Calculated properties

With HSE06 ΔSCF on r2SCAN+rVV10 geometries, we obtain for a Pt atom (bonded to 8 C) of intact adsorbed Pt(MeCp)Me3 on clean amorphous InGaZnO4 (adsorption density 0.86 nm⁻²) (remark: not checked against measurements; one small patch, and a learned potential made the glass; less sure for a transition metal in a compound) a core-level Pt 4f7/2 binding-energy shift (relative to Pt bonded to 8 C in gaseous Pt(MeCp)Me3) of 0.74 eV.